Calculated properties

Within DFT-HSE06, the Ca(Al)-Hf(Al) complex in α-aluminum(III) oxide (charge +1, spin 1/2, about C1 symmetry, nucleus: Ca with 6 O at 2.06 to 2.41 Å, part of the defect, 4.07 Å from the atom with the most spin) (remark: the isotropic part lacks core polarization) is found to have a Ca-43 hyperfine principal value with the smallest modulus of -8.85 MHz, a ⁴³Ca hyperfine tensor eigenvalue of intermediate absolute value of -8.86 MHz and a largest-magnitude principal value of the ⁴³Ca hyperfine tensor of -19.7 MHz.